Calculated properties

At the LC-ωPBE-D3(BJ)/SMD//B3LYP-D4 level, the aqueous reaction with reactants HF and SiF$_{3}$(SiH$_{3}$) and products SiF$_{4}$ and SiH$_{4}$ (in pure water, 1 M undissociated molecules, continuum solvation only) (remark: checked against only a few measurements; the continuum hydrates HF too weakly) shows a Gibbs free energy of reaction at 25 °C of -116.1 kJ/mol. According to LC-ωPBE-D3(BJ)/SMD//B3LYP-D4, Si(CH$_{3}$)(OSiH$_{3}$)$_{3}$ + H$_{3}$PO$_{4}$ → CH$_{4}$ + Si(OSiH$_{3}$)$_{3}$(OP(O)(OH)$_{2}$) in aqueous solution (in pure water, 1 M undissociated molecules, continuum solvation only) (remark: checked against only a few measurements) has a Gibbs free energy of reaction at 25 °C of -87.1 kJ/mol. At the PBE0-D3(BJ)/SMD//B3LYP-D4 level, the aqueous reaction with reactants HF and Si(NH$_{2}$)$_{3}$(SiH$_{3}$) and products SiF(NH$_{2}$)$_{3}$ and SiH$_{4}$ (in pure water, 1 M undissociated molecules, continuum solvation only) (remark: checked against only a few measurements; the continuum hydrates HF too weakly) shows a Gibbs free energy of reaction at 25 °C of -150.6 kJ/mol. At the ωB97M-V/SMD//B3LYP-D4 level, the aqueous reaction with reactants SiF$_{2}$(OH)(CH$_{3}$) and H$_{2}$O and products CH$_{4}$ and SiF$_{2}$(OH)$_{2}$ (in pure water, 1 M undissociated molecules, continuum solvation only) (remark: checked against only a few measurements) shows a Gibbs free energy of reaction at 25 °C of -88.0 kJ/mol and an electronic reaction energy ΔE of -77.3 kJ/mol.